Simulation summary

[r²SCAN] In₃Nb₁₂Pd in Pmmm, No. 47: nearest neighbours (Nb–Nb) = 2.47 Å, nearest neighbours (Nb–Pd) = 2.89 Å, nearest neighbours (Nb–In) = 2.92 Å
[r²SCAN] Ce2CdN2Se2 in P42/nmc: nearest neighbours (Ce–N) = 2.27 Å, nearest neighbours (Cd–Se) = 2.66 Å